Computed values

Calculations on gaseous InF2(thf) (name: difluoro(tetrahydrofuran)indium) with ωB97M-V//ωB97X-D3(BJ) (remark: not checked against measurements) yield an adiabatic electron affinity (optimised anion fragmented but still loosely held together) of 2.65 eV.
With r2SCAN+rVV10, we obtain for an isolated slab with 2 metal-atom layers built from bulk non-polar Pbcn Hf0.5Zr0.5O2 in the (111) orientation (indexed with a = 4.9 Å, b = 5.7 Å, c = 5.2 Å, alternating Hf/Zr layers, no adsorbates) (remark: not checked against measurements; the film left that phase as it relaxed, and what it became depends on the search) an average bond length of 2-fold coordinated surface O of 2.00 Å, a Bader partial charge averaged over surface oxygen atoms bridging 2 cations of -1.27 e, an average bond length of 3-fold coordinated surface O of 2.14 Å, a Bader partial charge averaged over surface oxygen atoms bridging 3 cations of -1.32 e, an average bond length of 4-fold coordinated surface O of 2.21 Å and a Bader partial charge averaged over surface oxygen atoms bridging 4 cations of -1.33 e.